Formula  Case  Theory  Remark  Fermi contact term a_iso for ⁶⁷Zn [MHz]  ⁶⁷Zn HFC tensor principal value of least magnitude [MHz]  ⁶⁷Zn hyperfine principal value (intermediate in magnitude) [MHz]  Largest-magnitude principal value of the ⁶⁷Zn hyperfine tensor [MHz]
amorphous InZnO_x (In/Zn = 1/2)  Zn atom (neighbours O at 1.92, 1.98 and 1.99 Å; H at 1.63 Å; nearest metal Zn at 2.71 Å; 1.63 Å from the defect) at an O vacancy holding one H (charge 0; as H on metal; the missing O was bonded to 1 In and 3 Zn; nearest metals Zn at 2.0 Å, Zn at 2.3 Å, Zn at 2.3 Å, In at 2.4 Å and Zn at 2.7 Å)  LAK on r2SCAN geometries  not checked against measurements; a learned potential made the glass; it may ionize in a larger cell; the isotropic part lacks core polarization; this form is never the stable one in HSE06  13.9  12.6  12.9  16.2
amorphous GaZnO_x (Ga/Zn = 1/5)  Zn atom (neighbours O at 1.96, 2.00, 2.12 and 2.20 Å; H at 1.88 Å; nearest metal Zn at 2.74 Å; 1.88 Å from the defect) at an O vacancy holding one H (charge 0; as H on metal; the missing O was bonded to 4 Zn; nearest metals Zn at 1.9 Å, Zn at 1.9 Å, Zn at 2.2 Å, Zn at 2.7 Å and Zn at 2.9 Å)  HSE06 on r2SCAN geometries  not checked against measurements; a learned potential made the glass; it may ionize in a larger cell; the isotropic part lacks core polarization; this form is never the stable one in HSE06  22.4  20.9  21.4  24.7
amorphous Ga-Zn oxide (Ga:Zn = 2:1)  Zn atom (neighbours O at 1.88, 1.88 and 1.91 Å; nearest metal Ga at 2.75 Å; 1.91 Å from the defect) at an O vacancy (charge +1; the missing O was bonded to 2 Ga and 1 Zn; nearest metals Ga at 1.8 Å, Zn at 1.9 Å, Ga at 2.2 Å, Ga at 2.7 Å and Zn at 3.3 Å)  LAK on r2SCAN geometries  not checked against measurements; a learned potential made the glass; the isotropic part lacks core polarization; this form is never the stable one in HSE06  34.9  24.9  27.0  52.8
amorphous InZnO_x (In/Zn = 1/5)  Zn atom (neighbours O at 1.95, 1.96 and 1.99 Å; nearest metal Zn at 2.86 Å; 1.96 Å from the defect) at an O vacancy with one H 2.1 Å away (charge 0; as H on metal; the missing O was bonded to 4 Zn; the metals nearest to the vacant site are Zn at 1.9 Å, Zn at 2.0 Å, Zn at 2.1 Å, Zn at 2.4 Å and Zn at 2.7 Å)  r2SCAN  not checked against measurements; a learned potential made the glass; it may ionize in a larger cell; the isotropic part lacks core polarization; this form is never the stable one in HSE06  160  153  154  172